Crystal  System  Method  Shortest nonbonded Si···N distance between adsorbate Si and surface N [Å]  Largest change in silicon-chlorine bond length on adsorption [Å]  Largest change in silicon-hydrogen bond length on adsorption [Å]
SiHCl$_3$ adsorbed on a β-Si$_3$N$_4$(0001) surface terminated with 6.0 NH$_2$ nm⁻² and 6.0 NH nm⁻²  molecular adsorbate, areal density 0.67 nm⁻²  r2SCAN+rVV10  3.23  0.019  -0.017